DFT results

At the r2SCAN+rVV10 level, the reaction C3H8(g) → CH(CH3)2* + H* (dissociative adsorption) at two neighbouring top atoms (bare C and bare C) on otherwise H-passivated 4H-SiC(000-1) (0.98 nm² surface cell) shows a C-C distance at the transition state (a bond that the reaction forms) of 3.99 Å, a H-C distance at the transition state (a bond that the reaction forms) of 1.36 Å, a C-H distance at the transition state (a bond that the reaction breaks) of 1.36 Å and a lower bound on the transition state's imaginary frequency of 1455 cm-1.